hybrid DFT (HSE06) gives Si4SeS3 in P1, no. 1 (remark: doubtful: it includes the strain energy of another functional's geometry) an energy of mixing from SiSe and SiS in the Cmc21 structure of 3.023 meV/atom.